Calculated properties

1. Y₃Al₅O₁₂ garnet, nickel substituting for aluminum, site 16a, first coordination shell 6 × O, average site–O distance 1.92 Å: r2SCAN with HSE06 band edges (remark: this method missed its lab check on levels) zero phonon line (electron capture at charge 0) 3.67 eV, relaxation energy (electron capture at charge 0) 1.26 eV, mean phonon energy (electron capture at charge 0) 76 meV, lower bound on the Huang Rhys factor (electron capture at charge 0) 16.5, classical barrier to nonradiative capture (electron capture at charge 0) 1.14 eV, emission width at 300 K (electron capture at charge 0) 0.77 eV
2. zinc-blende ZnSe (space group No. 216), antimony substituting for zinc: DD-RSH-CAM zero phonon line (hole capture at charge 0) 2.17 eV, relaxation energy (hole capture at charge 0) 0.53 eV, mean phonon energy (hole capture at charge 0) 16 meV, lower bound on the Huang Rhys factor (hole capture at charge 0) 32.1, classical barrier to nonradiative capture (hole capture at charge 0) 1.27 eV, emission peak if radiative (hole capture at charge 0) 1.64 eV
3. Al3 N4 Y1 (space group No. 8), cobalt interstitial, ordered phase of the alloy: r2SCAN with HSE06 band edges (remark: a lower state may be missing; a charge may not be stable) zero phonon line (electron capture at charge +2) 2.34 eV, relaxation energy (electron capture at charge +2) 1.26 eV, emission width at 300 K (electron capture at charge +2) 0.68 eV
4. ZB GaAs, bismuth substituting for gallium: r2SCAN with HSE06 band edges zero phonon line (hole capture at charge 0) 0.77 eV
5. Ga1 In1 O4 Zn1 (space group No. 160), nitrogen substituting for oxygen, site 3a, first coordination shell 3 × Ga, average site–Ga distance 1.91 Å: hybrid DFT (HSE06) (remark: not checked against measurements) zero phonon line (hole capture at charge -1) 2.30 eV, relaxation energy (hole capture at charge -1) 0.96 eV, mean phonon energy (hole capture at charge -1) 53 meV, lower bound on the Huang Rhys factor (hole capture at charge -1) 17.9, classical barrier to nonradiative capture (hole capture at charge -1) 0.47 eV, emission peak if radiative (hole capture at charge -1) 1.34 eV
6. zinc-blende InP, molybdenum interstitial: hybrid DFT (HSE06) (remark: a lower state may be missing; this method missed its lab check on levels) zero phonon line (electron capture at charge +2) 0.92 eV, relaxation energy (electron capture at charge +2) 0.24 eV, mean phonon energy (electron capture at charge +2) 31 meV, lower bound on the Huang Rhys factor (electron capture at charge +2) 7.7, classical barrier to nonradiative capture (electron capture at charge +2) 0.48 eV, emission peak if radiative (electron capture at charge +2) 0.68 eV
7. diamond (C), beryllium on a lattice site: r2SCAN with HSE06 band edges (remark: an unsure finite-size correction) zero phonon line (electron capture at charge -1) 2.92 eV, relaxation energy (electron capture at charge -1) 0.24 eV, mean phonon energy (electron capture at charge -1) 136 meV, lower bound on the Huang Rhys factor (electron capture at charge -1) 1.8, classical barrier to nonradiative capture (electron capture at charge -1) 7.52 eV, emission width at 300 K (electron capture at charge -1) 0.43 eV
8. 3C-SiC (space group No. 216), nickel interstitial: hybrid DFT (HSE06) (remark: a lower state may be missing; this method missed its lab check on levels) zero phonon line (electron capture at charge +1) 1.57 eV, relaxation energy (electron capture at charge +1) 0.33 eV, mean phonon energy (electron capture at charge +1) 94 meV, lower bound on the Huang Rhys factor (electron capture at charge +1) 3.5, classical barrier to nonradiative capture (electron capture at charge +1) 1.16 eV, emission peak if radiative (electron capture at charge +1) 1.24 eV
9. ferroelectric LiNbO₃ (space group No. 161), cerium substituting for lithium: DD-RSH-CAM (remark: not checked against measurements) zero phonon line (hole capture at charge +2) 3.75 eV, relaxation energy (hole capture at charge +2) 1.23 eV, mean phonon energy (hole capture at charge +2) 71 meV, lower bound on the Huang Rhys factor (hole capture at charge +2) 17.2, classical barrier to nonradiative capture (hole capture at charge +2) 1.30 eV, emission peak if radiative (hole capture at charge +2) 2.52 eV
10. ordered Hf₀.₅Zr₀.₅O₂ (space group No. 2), sodium substituting for hafnium, ordered phase of the alloy: r2SCAN with HSE06 band edges + a polaron self-interaction correction (remark: a charge may not be stable) zero phonon line (electron capture at charge -2) 3.85 eV, relaxation energy (electron capture at charge -2) 1.41 eV, mean phonon energy (electron capture at charge -2) 59 meV, lower bound on the Huang Rhys factor (electron capture at charge -2) 24.1, classical barrier to nonradiative capture (electron capture at charge -2) 1.05 eV, emission width at 300 K (electron capture at charge -2) 0.75 eV
11. alpha-quartz SiO₂ (space group No. 154), gold interstitial: r2SCAN with HSE06 band edges (remark: a lower state may be missing) zero phonon line (hole capture at charge -1) 4.90 eV, relaxation energy (hole capture at charge -1) 1.05 eV, mean phonon energy (hole capture at charge -1) 74 meV, lower bound on the Huang Rhys factor (hole capture at charge -1) 14.2, classical barrier to nonradiative capture (hole capture at charge -1) 3.54 eV, emission width at 300 K (hole capture at charge -1) 0.69 eV
12. wurtzite CdSe, copper substituting for cadmium: r2SCAN+rVV10 with HSE06 band edges + a polaron self-interaction correction (remark: this method missed its lab check on levels) zero phonon line (electron capture at charge 0) 0.55 eV, relaxation energy (electron capture at charge 0) 0.16 eV, emission width at 300 K (electron capture at charge 0) 0.21 eV
13. wurtzite ZnO (space group P63mc), interstitial As: r2SCAN with HSE06 band edges (remark: a lower state may be missing) zero phonon line (hole capture at charge +1) 1.77 eV, relaxation energy (hole capture at charge +1) 0.74 eV, mean phonon energy (hole capture at charge +1) 50 meV, lower bound on the Huang Rhys factor (hole capture at charge +1) 14.7, classical barrier to nonradiative capture (hole capture at charge +1) 0.36 eV, emission width at 300 K (hole capture at charge +1) 0.52 eV
14. CuAu-ordered GaAlAs2 (space group P-4m2), Au on Ga's site, an ordered alloy: hybrid DFT (HSE06) zero phonon line (hole capture at charge -2) 0.97 eV, relaxation energy (hole capture at charge -2) 0.11 eV, mean phonon energy (hole capture at charge -2) 31 meV, lower bound on the Huang Rhys factor (hole capture at charge -2) 3.8, classical barrier to nonradiative capture (hole capture at charge -2) 1.59 eV, emission peak if radiative (hole capture at charge -2) 0.85 eV
15. wurtzite GaN (space group No. 186), palladium substituting for gallium: r2SCAN with HSE06 band edges zero phonon line (hole capture at charge -1) 2.28 eV, relaxation energy (hole capture at charge -1) 0.51 eV, mean phonon energy (hole capture at charge -1) 54 meV, lower bound on the Huang Rhys factor (hole capture at charge -1) 9.5, classical barrier to nonradiative capture (hole capture at charge -1) 1.52 eV, emission width at 300 K (hole capture at charge -1) 0.44 eV
16. wurtzite BeO, antimony substituting for beryllium: hybrid DFT (HSE06) zero phonon line (hole capture at charge 0) 5.90 eV, relaxation energy (hole capture at charge 0) 1.44 eV, mean phonon energy (hole capture at charge 0) 87 meV, lower bound on the Huang Rhys factor (hole capture at charge 0) 16.6, classical barrier to nonradiative capture (hole capture at charge 0) 3.46 eV, emission peak if radiative (hole capture at charge 0) 4.46 eV